Relaxed structures from a DFT study of Si on N's site next to interstitial H in Si3N4 (P63/m)

They can include metastable forms and reference structures, such as a clean host or a free molecule. Learned potentials proposed many of the starting structures, and made any amorphous part.

A periodic cell (HN95Si73, charge -2), relaxed in HSE06:
169
Lattice="0 -13.173 0 11.4082 -6.5865 0 -3.8027 6.5865 11.6245" pbc="T T T"
Si 11.163 -17.042 0.726
N 8.616 -15.331 0.729
Si 5.397 -14.701 0.725
Si 10.03 -14.322 0.731
N 5.202 -12.977 0.72
N 8.97 -11.232 0.727
N 1.387 -11.111 0.725
Si 7.362 -10.539 0.722
N 7.584 -8.85 0.721
N 0.022 -8.737 0.729
N 4.888 -8.748 0.725
Si 9.219 -8.362 0.724
Si 1.624 -8.122 0.729
Si 6.392 -7.563 0.723
H 7.549 -6.518 0.722
Si 10.267 -6.483 0.729
N 1.483 -6.397 0.731
N 5.207 -4.597 0.727
Si 3.621 -3.908 0.731
N 1.013 -2.236 0.724
N 3.793 -2.185 0.728
Si 2.387 -1.158 0.724
Si 7.833 -15.868 2.185
N 6.238 -15.147 2.177
N 2.367 -13.365 2.169
N 9.997 -13.379 2.188
Si 5.165 -12.029 2.173
Si 9.82 -11.651 2.186
Si 2.196 -11.624 2.17
N 3.8 -10.977 2.174
N 6.581 -11.037 2.183
Si 4.062 -9.25 2.153
N 2.457 -8.557 2.191
Si 1.43 -5.458 2.177
Si 9.064 -5.402 2.219
Si 6.022 -5.084 2.197
N 0.035 -4.46 2.175
N 2.809 -4.408 2.183
N 7.614 -4.407 2.214
Si 0.217 -2.75 2.195
N 10.334 -17.323 2.255
N 9.978 -8.861 2.274
N 5.982 -6.797 2.286
N 8.618 -15.323 3.647
Si 5.395 -14.701 3.624
Si 10.031 -14.314 3.643
N 5.198 -12.978 3.625
N 1.363 -11.184 3.634
N 8.958 -11.24 3.642
Si 7.386 -10.496 3.622
N 7.58 -8.775 3.638
Si 1.633 -8.094 3.642
Si 9.188 -8.128 3.632
N 1.465 -6.375 3.641
Si 3.602 -3.901 3.638
N 1.021 -2.191 3.627
N 3.795 -2.183 3.625
Si 2.408 -1.15 3.615
Si -0.203 -10.419 3.666
N 4.824 -8.827 3.661
N 0.036 -8.718 3.698
Si 6.175 -7.75 3.662
N 9.045 -6.388 3.695
N 5.193 -4.567 3.653
Si 5.181 -12.024 5.07
Si 2.195 -11.655 5.08
N 3.791 -11 5.093
N 6.579 -10.998 5.075
Si 4.015 -9.29 5.098
N 2.443 -8.562 5.103
N -1.41 -6.788 5.103
N 6.171 -6.787 5.111
Si 1.387 -5.426 5.083
Si 9.002 -5.429 5.113
Si -1.601 -5.069 5.087
Si 6.017 -5.059 5.091
N -0.005 -4.398 5.073
N 2.785 -4.401 5.088
N 7.613 -4.391 5.11
Si 0.2 -2.68 5.077
Si 7.817 -2.673 5.088
N -1.381 -1.98 5.1
N 6.228 -1.972 5.08
N 2.364 -0.208 5.069
N -1.018 2.21 5.109
N 8.62 -15.344 6.544
N 5.221 -12.968 6.515
N 1.373 -11.193 6.536
N 8.971 -11.201 6.536
Si 7.389 -10.487 6.52
N 4.827 -8.775 6.545
N 7.607 -8.773 6.525
Si 1.597 -8.106 6.543
Si 9.201 -8.1 6.544
Si -1.385 -7.74 6.549
Si 6.221 -7.74 6.547
N 1.415 -6.381 6.532
N 5.176 -4.605 6.544
Si 3.59 -3.905 6.541
N 1.019 -2.198 6.526
N 3.796 -2.189 6.526
Si 5.392 -1.519 6.529
Si 2.407 -1.158 6.519
Si -0.209 -10.485 6.555
N 0.003 -8.771 6.565
N 9.032 -6.373 6.569
Si 5.198 -12.019 7.969
N 3.81 -10.981 7.979
N 6.586 -10.968 7.969
Si 4.018 -9.264 7.997
N 2.432 -8.555 7.993
N -1.431 -6.792 8.001
N 6.194 -6.785 7.99
Si 1.377 -5.439 7.987
Si -1.609 -5.068 7.993
Si 6.006 -5.065 7.994
N -0.012 -4.415 7.969
N 2.778 -4.416 7.985
N 7.603 -4.392 8.007
Si 0.208 -2.704 7.978
Si 7.805 -2.674 7.993
N -1.361 -1.977 7.984
N 6.22 -1.983 7.971
N 2.363 -0.206 7.957
Si -2.413 1.166 8.011
Si 2.214 1.524 7.987
N -1.019 2.195 8.004
Si 7.402 -10.419 9.41
N 4.816 -8.738 9.438
N 7.641 -8.717 9.387
Si 1.595 -8.113 9.449
Si 6.228 -7.727 9.446
N 1.397 -6.39 9.436
N 5.155 -4.652 9.437
N -2.44 -4.598 9.439
Si 3.583 -3.912 9.444
N 1.021 -2.244 9.414
N 3.776 -2.191 9.426
Si -2.171 -1.507 9.442
Si 5.384 -1.543 9.442
Si 2.371 -1.166 9.408
N -2.337 0.213 9.45
N 5.241 0.195 9.387
N 1.391 2.019 9.426
N -2.782 4.401 9.444
N -0.005 -8.767 9.457
Si -1.392 -7.734 9.457
Si -0.198 2.689 9.45
N 6.532 -10.738 10.823
N 6.175 -2.273 10.8
N 2.178 -0.212 10.784
Si 5.261 -11.99 10.862
N 3.811 -10.994 10.87
Si 4.03 -9.282 10.898
N 2.436 -8.56 10.897
N -1.435 -6.778 10.904
N 6.195 -6.792 10.899
Si 1.362 -5.442 10.891
Si 6.017 -5.064 10.894
Si -1.607 -5.037 10.904
N 2.779 -4.451 10.884
N 7.641 -4.458 10.904
N -0.003 -4.391 10.895
Si 0.259 -2.664 10.923
Si 7.822 -2.749 10.877
N -1.345 -1.971 10.893
Si -2.373 1.13 10.911
Si 2.22 1.501 10.881
N -0.994 2.18 10.904

A periodic cell (HN95Si73, charge +2), relaxed in HSE06:
169
Lattice="0 -13.173 0 11.4082 -6.5865 0 -3.8027 6.5865 11.6245" pbc="T T T"
N 8.689 -15.395 0.72
Si 10.048 -14.321 0.727
N 5.36 -12.817 0.713
N 8.954 -11.224 0.724
N 1.382 -11.121 0.72
Si -0.227 -10.482 0.727
Si 7.392 -10.483 0.72
N -0.001 -8.781 0.736
N 7.605 -8.781 0.718
N 4.815 -8.728 0.724
Si 1.586 -8.127 0.727
Si 9.185 -8.115 0.72
Si 6.238 -7.746 0.721
N 1.335 -6.414 0.72
N 9.046 -6.391 0.724
N 5.232 -4.819 0.713
N 0.814 -2.121 0.713
Si 5.724 -14.481 0.765
Si 3.609 -4.303 0.765
Si 2.073 -0.973 0.765
Si 3.802 -2.195 1.351
N 10.404 -17.589 2.189
Si 7.943 -15.885 2.203
N 6.468 -15.003 2.226
N 9.986 -13.387 2.189
N 2.153 -13.241 2.226
Si 5.197 -11.934 2.186
Si 9.779 -11.669 2.183
Si 2.18 -11.523 2.203
N 3.798 -10.938 2.18
N 6.591 -10.936 2.197
Si 4.017 -9.219 2.183
N 9.978 -8.582 2.197
N 2.425 -8.54 2.189
N 6.246 -6.825 2.197
Si 1.284 -5.522 2.203
Si 9.019 -5.455 2.182
Si 6.079 -5.119 2.186
N 2.785 -4.686 2.226
N -0.031 -4.413 2.18
N 7.641 -4.405 2.18
Si 0.131 -2.704 2.186
N 3.802 -2.195 3.238
Si 5.497 -14.631 3.594
N 5.185 -12.942 3.613
N 8.968 -11.217 3.643
N 4.814 -8.744 3.643
N 9.033 -6.383 3.642
N 5.212 -4.605 3.614
Si 3.593 -4.031 3.594
N 1.01 -2.21 3.614
Si 2.317 -1.095 3.594
N 8.708 -15.403 3.671
Si 10.051 -14.319 3.655
N 1.38 -11.101 3.671
Si -0.231 -10.48 3.655
Si 7.4 -10.485 3.652
N -0.001 -8.781 3.66
N 7.605 -8.781 3.675
Si 1.586 -8.131 3.655
Si 9.183 -8.107 3.652
Si 6.232 -7.752 3.652
N 1.318 -6.425 3.671
Si 5.18 -12.004 5.088
Si 2.211 -11.628 5.085
N 3.802 -10.97 5.089
N 6.583 -10.997 5.091
Si 4.013 -9.253 5.092
N 2.426 -8.556 5.11
N -1.409 -6.792 5.109
N 6.197 -6.788 5.092
Si 1.359 -5.442 5.085
Si 8.992 -5.435 5.092
Si -1.598 -5.069 5.092
Si 6.027 -5.069 5.088
N -0.006 -4.393 5.089
N 2.785 -4.415 5.055
N 7.61 -4.393 5.089
Si 0.2 -2.683 5.088
Si 7.836 -2.687 5.085
N -1.373 -1.971 5.091
N 6.234 -1.966 5.055
N 2.388 -0.203 5.055
N -1.019 2.178 5.109
N 3.802 -2.195 6.412
N 8.62 -15.347 6.545
N 5.206 -12.968 6.527
N 1.376 -11.206 6.545
N 8.977 -11.204 6.542
Si 7.393 -10.495 6.542
N 4.82 -8.758 6.542
N 7.605 -8.781 6.547
Si 9.196 -8.108 6.542
Si 6.227 -7.74 6.542
N 1.411 -6.377 6.545
N 9.018 -6.381 6.542
N 5.179 -4.61 6.527
Si 3.597 -3.913 6.509
N 1.022 -2.179 6.527
Si 5.393 -1.513 6.509
Si 2.416 -1.158 6.509
Si -0.206 -10.503 6.553
N -0.001 -8.781 6.638
Si 1.593 -8.098 6.553
Si -1.389 -7.742 6.553
Si 5.191 -12.021 7.984
N 3.806 -10.982 7.987
N 6.586 -10.999 7.989
Si 4.032 -9.273 7.99
N 2.428 -8.557 8.012
N -1.409 -6.79 8.012
N 6.193 -6.79 7.989
Si 1.384 -5.408 7.976
Si 6.006 -5.071 7.984
Si -1.59 -5.042 7.99
N 0.002 -4.383 7.987
N 2.786 -4.398 7.961
N 7.598 -4.391 7.987
Si 0.209 -2.665 7.984
Si 7.794 -2.682 7.976
N -1.373 -1.968 7.989
N 6.218 -1.973 7.961
N 2.402 -0.213 7.961
Si -2.443 1.146 7.99
Si 2.228 1.506 7.976
N -1.021 2.177 8.012
Si 7.386 -10.489 9.438
N 4.855 -8.787 9.43
N 7.605 -8.781 9.45
Si 6.235 -7.738 9.438
N 1.414 -6.347 9.448
N -2.423 -4.573 9.43
N 5.168 -4.625 9.432
Si 3.603 -3.896 9.409
N 1.014 -2.162 9.432
N 3.802 -2.195 9.357
Si -2.215 -1.53 9.438
Si 5.375 -1.516 9.409
Si 2.428 -1.172 9.409
N -2.433 0.19 9.43
N 5.224 0.204 9.432
N 1.4 1.95 9.448
N -2.816 4.4 9.448
Si 1.704 -8.031 9.463
Si -1.502 -7.68 9.463
Si -0.203 2.541 9.463
N -0.001 -8.781 9.697
H -0.001 -8.781 10.728
Si 5.211 -12.038 10.892
N 3.827 -10.995 10.891
N 6.597 -11.005 10.895
Si 4.089 -9.296 10.891
N 2.54 -8.484 10.895
N 6.184 -6.797 10.895
N -1.528 -6.729 10.895
Si 1.407 -5.345 10.877
Si 5.981 -5.08 10.892
Si -1.599 -4.981 10.891
N 0.003 -4.359 10.891
N 7.576 -4.402 10.891
N 2.794 -4.34 10.863
Si 7.728 -2.693 10.877
Si 0.214 -2.639 10.892
N -1.374 -1.956 10.895
N 6.165 -1.995 10.863
N 2.448 -0.248 10.863
Si -2.492 1.107 10.891
Si 2.271 1.455 10.877
N -1.014 2.043 10.895

A periodic cell (HN95Si73, charge +1, net moment 1 μB), relaxed in HSE06:
169
Lattice="0 -13.173 0 11.4082 -6.5865 0 -3.8027 6.5865 11.6245" pbc="T T T"
N 8.691 -15.399 0.724
Si 10.045 -14.322 0.729
N 5.367 -12.817 0.718
N 8.953 -11.223 0.725
N 1.385 -11.117 0.724
Si -0.225 -10.484 0.728
Si 7.388 -10.484 0.724
N -0.001 -8.781 0.733
N 7.605 -8.781 0.722
N 4.815 -8.728 0.725
Si 1.586 -8.124 0.729
Si 9.188 -8.117 0.724
Si 6.238 -7.742 0.724
N 1.33 -6.413 0.724
N 9.045 -6.392 0.725
N 5.228 -4.825 0.718
N 0.81 -2.114 0.718
Si 5.732 -14.488 0.753
Si 3.598 -4.306 0.753
Si 2.075 -0.962 0.753
Si 3.802 -2.195 1.046
N 10.405 -17.593 2.189
Si 7.926 -15.878 2.207
N 6.454 -15.004 2.233
N 9.982 -13.387 2.189
N 2.16 -13.252 2.233
Si 5.197 -11.946 2.192
Si 9.783 -11.666 2.182
Si 2.182 -11.541 2.207
N 3.798 -10.941 2.181
N 6.588 -10.935 2.2
Si 4.017 -9.225 2.182
N 9.978 -8.584 2.2
N 2.427 -8.537 2.189
N 6.247 -6.824 2.2
Si 1.298 -5.511 2.207
Si 9.014 -5.452 2.182
Si 6.068 -5.113 2.192
N 2.791 -4.674 2.233
N -0.029 -4.411 2.181
N 7.637 -4.404 2.181
Si 0.141 -2.697 2.192
N 3.802 -2.195 3.483
Si 5.443 -14.662 3.602
N 5.184 -12.947 3.616
N 8.969 -11.215 3.642
N 4.815 -8.746 3.642
N 9.03 -6.382 3.641
N 5.207 -4.601 3.616
Si 3.592 -3.968 3.602
N 1.015 -2.207 3.616
Si 2.371 -1.126 3.602
N 8.708 -15.407 3.672
Si 10.048 -14.321 3.653
N 1.383 -11.099 3.672
Si -0.228 -10.482 3.653
Si 7.399 -10.486 3.653
N -0.001 -8.781 3.654
N 7.605 -8.781 3.68
Si 1.585 -8.127 3.653
Si 9.184 -8.107 3.653
Si 6.231 -7.751 3.653
N 1.314 -6.424 3.672
Si 5.177 -12.013 5.084
Si 2.209 -11.635 5.088
N 3.801 -10.972 5.091
N 6.581 -10.999 5.091
Si 4.013 -9.257 5.09
N 2.428 -8.552 5.107
N -1.413 -6.791 5.107
N 6.196 -6.785 5.092
Si 1.366 -5.441 5.088
Si 8.988 -5.433 5.09
Si -1.595 -5.067 5.09
Si 6.02 -5.063 5.085
N -0.005 -4.393 5.091
N 2.785 -4.425 5.065
N 7.609 -4.392 5.091
Si 0.209 -2.681 5.085
Si 7.831 -2.681 5.088
N -1.371 -1.972 5.092
N 6.242 -1.96 5.065
N 2.379 -0.199 5.065
N -1.017 2.174 5.106
N 8.626 -15.352 6.548
N 5.206 -12.97 6.529
N 1.377 -11.198 6.548
N 8.977 -11.199 6.537
Si 7.39 -10.496 6.54
N 4.824 -8.76 6.537
N 7.605 -8.781 6.549
Si 9.197 -8.109 6.54
Si 6.226 -7.738 6.54
N 1.403 -6.38 6.548
N 9.013 -6.383 6.537
N 5.176 -4.609 6.529
Si 3.59 -3.912 6.514
N 1.024 -2.177 6.529
N 3.802 -2.195 6.469
Si 5.395 -1.519 6.514
Si 2.421 -1.153 6.514
Si -0.208 -10.503 6.551
N -0.001 -8.781 6.62
Si 1.594 -8.1 6.551
Si -1.388 -7.741 6.551
Si 5.189 -12.023 7.983
N 3.807 -10.982 7.987
N 6.586 -11.003 7.987
Si 4.035 -9.273 7.987
N 2.438 -8.551 8.005
N -1.419 -6.784 8.005
N 6.19 -6.788 7.987
Si 1.38 -5.413 7.981
Si 6.005 -5.068 7.983
Si -1.593 -5.039 7.987
N 0.001 -4.383 7.987
N 2.783 -4.404 7.969
N 7.597 -4.392 7.987
Si 0.212 -2.665 7.983
Si 7.8 -2.683 7.981
N -1.37 -1.965 7.987
N 6.225 -1.972 7.969
N 2.398 -0.208 7.969
Si -2.445 1.142 7.987
Si 2.225 1.513 7.981
N -1.021 2.165 8.005
Si 7.383 -10.486 9.435
N 4.875 -8.801 9.422
N 7.605 -8.781 9.449
Si 6.239 -7.736 9.436
N 5.167 -4.625 9.433
N -2.421 -4.548 9.421
Si 3.6 -3.897 9.413
N 1.014 -2.161 9.433
N 3.802 -2.195 9.374
Si -2.216 -1.534 9.435
Si 5.377 -1.519 9.413
Si 2.429 -1.168 9.413
N -2.456 0.179 9.421
N 5.224 0.203 9.433
Si 1.692 -8.042 9.459
Si -1.487 -7.684 9.459
N 1.403 -6.351 9.451
N 1.402 1.961 9.451
Si -0.208 2.556 9.459
N -2.807 4.392 9.451
N -0.001 -8.781 9.621
H -0.001 -8.781 10.727
Si 5.21 -12.039 10.893
N 3.829 -10.994 10.891
N 6.599 -11.007 10.895
Si 4.099 -9.293 10.885
N 2.582 -8.456 10.874
N 6.179 -6.797 10.895
N -1.574 -6.706 10.874
Si 1.403 -5.352 10.882
Si 5.981 -5.078 10.893
Si -1.607 -4.974 10.885
N 0.001 -4.358 10.891
N 7.576 -4.405 10.891
N 2.79 -4.342 10.866
Si 7.736 -2.693 10.882
Si 0.215 -2.64 10.893
N -1.373 -1.952 10.895
N 6.168 -1.997 10.866
N 2.448 -0.244 10.866
Si -2.495 1.097 10.885
Si 2.266 1.462 10.882
N -1.012 1.992 10.873

A periodic cell (HN95Si73, charge +2), relaxed in HSE06:
169
Lattice="0 -13.173 0 11.4082 -6.5865 0 -3.8027 6.5865 11.6245" pbc="T T T"
Si 9.155 -9.162 0.634
N 8.622 -15.358 0.726
Si 5.407 -14.717 0.716
Si 2.463 -14.314 0.715
Si 10.005 -14.322 0.724
N 5.168 -12.995 0.714
N 1.351 -11.164 0.735
N 9.02 -10.971 0.716
Si 7.175 -10.599 0.716
Si -0.236 -10.445 0.747
N 7.512 -8.909 0.701
N 4.816 -8.789 0.726
N -0.01 -8.74 0.725
Si 1.591 -8.098 0.734
Si 6.202 -7.758 0.72
N 1.404 -6.373 0.744
N 5.186 -4.636 0.728
Si 3.604 -3.916 0.73
N 1.063 -2.193 0.694
N 3.816 -2.205 0.724
H -0.061 0.059 0.761
Si 9.914 -6.744 0.902
N 9.995 -8.439 2.005
Si 0.285 -2.652 2.15
N 10.374 -17.438 2.245
Si 7.818 -15.843 2.184
N 6.231 -15.15 2.176
N 2.383 -13.366 2.169
N 9.944 -13.344 2.161
Si 5.106 -12.071 2.182
Si 2.178 -11.634 2.186
Si 9.836 -11.643 2.224
N 6.553 -11.095 2.2
N 3.777 -10.98 2.177
Si 3.995 -9.267 2.183
N 2.424 -8.543 2.185
N 6.244 -6.807 2.161
Si 1.389 -5.416 2.181
Si 6.022 -5.076 2.179
N 2.777 -4.394 2.178
N 7.609 -4.394 2.205
N -0.013 -4.348 2.163
Si 9.024 -5.354 2.384
N 8.618 -15.331 3.633
Si 5.384 -14.712 3.627
Si 10.009 -14.302 3.64
N 5.167 -12.993 3.631
N 1.36 -11.186 3.649
N 8.985 -11.158 3.627
Si 7.371 -10.512 3.634
N 4.822 -8.77 3.623
N 7.594 -8.795 3.58
Si 1.598 -8.074 3.639
Si 9.148 -8.072 3.649
Si 6.211 -7.743 3.627
N 1.396 -6.352 3.625
N 5.175 -4.632 3.624
Si 3.593 -3.917 3.633
N 3.788 -2.202 3.626
N 0.987 -2.126 3.613
Si 2.43 -1.134 3.631
Si -0.199 -10.431 3.686
N 0.003 -8.72 3.658
N 9.019 -6.368 3.776
Si 5.167 -12.026 5.067
Si 2.204 -11.646 5.097
N 3.797 -10.975 5.081
N 6.58 -11.007 5.076
Si 4.01 -9.261 5.084
N 2.434 -8.54 5.081
N -1.429 -6.766 5.084
N 6.197 -6.796 5.076
Si 1.376 -5.42 5.085
Si 6.016 -5.068 5.081
Si -1.594 -5.044 5.099
N -0.003 -4.376 5.068
N 2.777 -4.404 5.08
N 7.606 -4.383 5.11
Si 0.2 -2.663 5.079
Si 7.813 -2.666 5.085
N -1.394 -1.98 5.062
N 6.221 -1.986 5.072
N 2.388 -0.2 5.086
N -1.02 2.213 5.125
Si 8.996 -5.404 5.191
N 8.624 -15.336 6.531
N 5.214 -12.98 6.503
N 8.975 -11.185 6.54
Si 7.387 -10.493 6.533
N 4.824 -8.77 6.534
N 7.6 -8.778 6.519
Si 1.594 -8.102 6.536
Si 9.192 -8.11 6.544
Si -1.381 -7.728 6.536
Si 6.217 -7.742 6.533
N 1.397 -6.379 6.524
N 5.172 -4.621 6.528
Si 3.586 -3.917 6.532
N 1.005 -2.168 6.53
N 3.794 -2.201 6.542
Si 5.387 -1.532 6.519
Si 2.416 -1.156 6.535
N 1.376 -11.2 6.555
Si -0.203 -10.482 6.572
N 0.001 -8.768 6.553
N 9.026 -6.385 6.599
Si 5.191 -12.027 7.937
N 3.808 -10.993 7.992
N 6.58 -10.99 7.982
Si 4.016 -9.275 7.984
N 2.434 -8.565 7.983
N -1.413 -6.781 7.988
N 6.184 -6.792 7.989
Si 1.36 -5.446 7.979
Si -1.603 -5.058 7.994
Si 6.017 -5.067 7.969
N -0.007 -4.393 7.988
N 2.773 -4.433 7.979
N 7.611 -4.395 8.009
Si 0.205 -2.68 7.987
Si 7.82 -2.679 7.971
N -1.383 -1.984 7.994
N 6.223 -2.006 7.968
N 2.397 -0.219 7.996
Si -2.411 1.154 8.033
Si 2.216 1.508 7.998
N -1.015 2.18 8.017
Si 7.383 -10.484 9.439
N 4.821 -8.785 9.445
N 7.592 -8.768 9.448
Si 1.599 -8.133 9.436
Si -1.36 -7.729 9.434
Si 6.202 -7.743 9.437
N 1.369 -6.414 9.42
N -2.447 -4.609 9.444
N 5.175 -4.616 9.431
Si 3.571 -3.949 9.423
N 1.015 -2.189 9.447
Si 5.38 -1.561 9.404
Si -2.216 -1.528 9.447
Si 2.419 -1.175 9.438
N 5.24 0.16 9.352
N -2.773 4.424 9.421
N 0.004 -8.791 9.456
N 3.793 -2.234 9.464
N -2.388 0.196 9.469
N 1.385 1.953 9.458
Si -0.197 2.668 9.458
Si 5.212 -12.073 10.786
Si 6.051 -5.074 10.83
N 3.828 -11.037 10.916
N 6.568 -10.965 10.904
Si 4.028 -9.3 10.898
N 2.442 -8.586 10.891
N -1.412 -6.78 10.894
N 6.138 -6.776 10.906
Si 1.302 -5.489 10.87
Si -1.625 -5.052 10.902
N 2.749 -4.518 10.859
N -0.027 -4.397 10.895
N 7.63 -4.414 10.902
Si 0.194 -2.684 10.892
N 6.231 -2.108 10.868
N -1.381 -1.967 10.905
N 2.433 -0.234 10.902
Si -2.388 1.132 10.912
Si 2.221 1.495 10.903
N -1.011 2.173 10.908
Si -3.51 3.87 10.855

A periodic cell (HN95Si73), relaxed in HSE06:
169
Lattice="0 -13.173 0 11.4082 -6.5865 0 -3.8027 6.5865 11.6245" pbc="T T T"
Si 11.16 -17.041 0.735
N 8.611 -15.326 0.732
Si 5.378 -14.689 0.728
Si 10.022 -14.316 0.733
N 5.164 -12.974 0.721
N 1.341 -11.181 0.735
N 9.001 -11.157 0.731
Si 7.322 -10.638 0.725
N 7.493 -8.946 0.728
N 0 -8.75 0.735
N 4.795 -8.759 0.735
Si 9.155 -8.626 0.734
Si 1.6 -8.122 0.741
Si 6.222 -7.778 0.733
Si 9.576 -6.542 0.736
H 11.057 -6.527 0.736
N 1.468 -6.404 0.747
N 5.19 -4.62 0.737
Si 3.604 -3.909 0.743
N 1.016 -2.214 0.736
N 3.793 -2.194 0.738
Si 2.401 -1.161 0.737
Si 7.808 -15.81 2.192
N 6.222 -15.12 2.177
N 2.369 -13.376 2.187
N 9.99 -13.374 2.185
Si 5.136 -12.047 2.182
Si 9.839 -11.65 2.199
Si 2.18 -11.645 2.188
N 6.575 -11.089 2.199
N 3.78 -10.982 2.183
Si 4.005 -9.268 2.191
N 2.423 -8.572 2.201
N 6.244 -6.802 2.173
Si 1.425 -5.462 2.191
Si 6.018 -5.072 2.192
N 0.041 -4.449 2.183
N 2.802 -4.414 2.192
N 7.579 -4.347 2.247
Si 0.247 -2.744 2.211
N 10.372 -17.423 2.256
N 10.014 -8.811 2.271
Si 8.993 -5.315 2.394
N 8.621 -15.321 3.646
Si 5.387 -14.699 3.635
Si 10.029 -14.31 3.649
N 5.172 -12.983 3.631
N 8.978 -11.231 3.642
Si 7.399 -10.518 3.624
N 4.83 -8.763 3.632
N 7.61 -8.797 3.623
Si 6.24 -7.748 3.635
N 5.177 -4.633 3.644
Si 3.598 -3.915 3.647
N 1.03 -2.185 3.649
N 3.8 -2.2 3.639
Si 2.423 -1.153 3.643
N 1.369 -11.192 3.655
Si -0.192 -10.439 3.688
N 0.019 -8.734 3.689
Si 1.612 -8.097 3.657
Si 9.208 -8.126 3.656
N 1.452 -6.379 3.65
N 9.045 -6.383 3.766
Si 5.182 -12.017 5.059
Si 2.214 -11.649 5.099
N 3.807 -10.974 5.083
N 6.587 -10.997 5.073
Si 4.027 -9.26 5.092
N 2.444 -8.558 5.103
N -1.401 -6.784 5.105
N 6.207 -6.792 5.084
Si 1.391 -5.428 5.094
Si -1.586 -5.065 5.095
Si 6.027 -5.067 5.094
N 0.007 -4.392 5.088
N 2.789 -4.405 5.098
N 7.621 -4.39 5.12
Si 0.217 -2.677 5.102
Si 7.824 -2.671 5.095
N -1.365 -1.976 5.117
N 6.232 -1.983 5.077
N 2.39 -0.203 5.096
N -1.011 2.208 5.131
Si 9.011 -5.425 5.182
N 8.63 -15.341 6.547
N 5.225 -12.972 6.489
N 8.985 -11.197 6.541
Si 7.405 -10.485 6.517
N 4.835 -8.757 6.541
N 7.62 -8.773 6.524
Si 1.602 -8.103 6.549
Si 6.238 -7.737 6.539
N 1.416 -6.38 6.54
N 5.184 -4.614 6.542
Si 3.598 -3.91 6.547
N 3.809 -2.194 6.545
Si 5.402 -1.524 6.527
Si 2.428 -1.154 6.548
N 1.384 -11.2 6.557
Si -0.197 -10.484 6.576
N 0.011 -8.771 6.57
Si 9.213 -8.104 6.563
Si -1.374 -7.736 6.553
N 9.036 -6.38 6.61
N 1.031 -2.179 6.552
Si 5.207 -12.013 7.915
N 3.819 -10.976 7.977
N 6.592 -10.966 7.963
Si 4.024 -9.257 7.992
N 2.435 -8.559 8
N -1.413 -6.787 8.005
N 6.207 -6.783 7.985
Si 1.377 -5.434 7.988
Si -1.591 -5.061 7.996
Si 6.02 -5.064 7.992
N 0.003 -4.39 7.994
N 2.785 -4.418 7.994
N 7.613 -4.39 8.018
Si 0.224 -2.678 8.004
Si 7.82 -2.673 7.995
N -1.357 -1.977 8.008
N 6.234 -1.98 7.974
N 2.402 -0.209 8.005
Si -2.408 1.165 8.041
Si 2.226 1.518 8.003
N -1.012 2.189 8.02
N 5.241 0.201 9.331
Si 7.413 -10.438 9.406
N 4.82 -8.734 9.442
N 7.624 -8.733 9.406
Si 1.587 -8.109 9.444
Si 6.227 -7.722 9.442
N 1.37 -6.394 9.428
N -2.435 -4.605 9.441
N 5.174 -4.646 9.443
Si 3.594 -3.936 9.447
Si 5.403 -1.542 9.435
N -2.774 4.406 9.449
N 0 -8.783 9.465
Si -1.379 -7.738 9.456
N 1.028 -2.18 9.463
N 3.805 -2.214 9.457
Si -2.19 -1.511 9.452
Si 2.436 -1.163 9.455
N -2.349 0.206 9.474
N 1.376 1.955 9.455
Si -0.201 2.675 9.466
Si 5.191 -11.902 10.702
N 3.777 -10.934 10.85
N 6.57 -10.836 10.838
N 6.21 -2.225 10.821
Si 4.005 -9.223 10.895
N 2.42 -8.531 10.903
N -1.433 -6.788 10.911
N 6.187 -6.786 10.905
Si 1.333 -5.461 10.882
Si -1.623 -5.058 10.907
Si 6.036 -5.063 10.889
N 2.772 -4.504 10.874
N -0.023 -4.396 10.901
N 7.647 -4.448 10.919
Si 0.202 -2.683 10.905
N -1.38 -1.987 10.907
N 2.441 -0.216 10.918
Si -2.377 1.126 10.929
Si 2.216 1.514 10.906
N -1 2.174 10.919
Si -3.556 3.844 10.886
